Simulation summary

[harmonic transition-state theory on RPBE//rev-vdW-DF2] reaction Ru(acac)2(CO)2* → Ru(CH3C(O)CHC(CH2)O)(acac)(CO)2* + H* on Ru(10-15) precovered with 8.9 H per nm², 1.69 nm² cell, acac: acetylacetonate (remark: may be too fast, as any rise to the separated fragments isn't counted; the reactant is unbound in this method, so this means little): log10 of the forward rate constant in s⁻¹ (200 °C) = -1.6, log10 of the forward rate constant in s⁻¹ (300 °C) = 0.8, log10 of the forward rate constant in s⁻¹ (400 °C) = 2.4
[harmonic transition-state theory on RPBE//rev-vdW-DF2] SiHCl3* → SiCl3* + H* on Si-terminated TaSi2(10-12) with 7.9 Si/nm² preadsorbed, surface cell area 1.53 nm² (remark: the reactant is unbound in this method, so this means little): log10 of the forward rate constant in s⁻¹ (200 °C) = 1.4, log10 of the forward rate constant in s⁻¹ (300 °C) = 3.2, log10 of the forward rate constant in s⁻¹ (400 °C) = 4.5
[harmonic transition-state theory on rev-vdW-DF2] reaction TiCpCl3* → Ti(cyclo[CCHCHCHCH])Cl3* + H* on Al-terminated Al3Ti(110) precovered with 7.1 CH3 per nm², surface cell area 1.4 nm² (remark: this method missed its lab check on clean surfaces' barriers; an adsorbed state may be short-lived; the layer has a lower arrangement that the search missed; the search may have missed a lower arrangement of the layer; the layer is metastable; may be too fast, as any rise to the separated fragments isn't counted): log10 of the forward rate constant in s⁻¹ (200 °C) = -7.9, log10 of the forward rate constant in s⁻¹ (300 °C) = -4.3, log10 of the forward rate constant in s⁻¹ (400 °C) = -1.8
[harmonic transition-state theory on rev-vdW-DF2] formation of adsorbed 1,3-cyclohexadiene and H* from cyclo[CH2CH2CH2CHCHCH]* on Ir(100), chd: 1,3-cyclohexadiene (remark: this method missed its lab check on barriers): log10 of the forward rate constant in s⁻¹ (200 °C) = 10.0, log10 of the forward rate constant in s⁻¹ (300 °C) = 10.6, log10 of the forward rate constant in s⁻¹ (400 °C) = 11.1, log10 of the backward rate constant in s⁻¹ (300 °C, per site at unit coverages) = 4.5